Q: What does r²SCAN give for YMn2Ge2 [I4/mmm]?
A: The largest atomic moment is 3.54 μB, the magnetisation is 0.00 T, the size of the spin polarisation at Fermi level is 0.00 % and the lead of parallel spins over the best other order is -52 meV per magnetic atom.
When YMn2Ge2 (I4/mmm) is measured, the ordered moment is 2.95 μB (for Mn).

Task: estimate the GGA-PBEsol result for SrNiSn3 [I4mm].
Answer: density 6.97 g/cm³, energy above competing phases -21 meV/atom and states at Fermi level 0.36 per eV per atom